cubic Cu$_7$As (Fm$\bar{3}$m) | DFT (r2SCAN) | shortest Cu–As bond length: 2.58 Å | nearest-neighbour Cu–Cu distance: 2.58 Å
tetragonal Y$_6$Sc$_2$Mg (P4$_2$/mnm) | DFT (r2SCAN) | shortest Y–Mg bond length: 3.25 Å | shortest Y–Sc bond length: 3.31 Å
orthorhombic PtAgZn$_2$ (Pmmm) | DFT (r2SCAN) | V/N: 14.9 Å³/atom
tetragonal Ti$_2$Fe$_2$CoPtAl$_2$ (P$\bar{4}$m2) | DFT (r2SCAN) | worst-axis resistivity scaling figure of merit ρ$_0$ × λ: 21.8 ×10⁻¹⁶ Ω m²
Sr2CaSnN (P4/mmm) | r²SCAN+rVV10 (remark: metallic, and in good metals electrons carry most of the heat) | Pugh's ratio B/G: 1.44 | speed of sound (longitudinal): 4.74 km s⁻¹ | transverse wave speed c$_T$: 2.85 km s⁻¹ | average sound velocity: 3.15 km s⁻¹ | θ$_{Debye}$: 314 K | lower limit of lattice thermal conductivity: 0.65 W/mK
tetragonal ZnGaAlSe$_4$ (I$\bar{4}$) | DFT (r2SCAN) | compression modulus: 44 GPa
orthorhombic SrAu$_2$In$_5$ (Immm) | DFT (r2SCAN) | lightness (L*): 87 | a* value: 1 | CIE 1976 b* coordinate: 1 | chroma C*: 1
orthorhombic Na$_3$OsN$_3$ (Cmcm) | DFT (r2SCAN) | shortest Os–N bond length: 1.75 Å | shortest Na–N bond length: 2.44 Å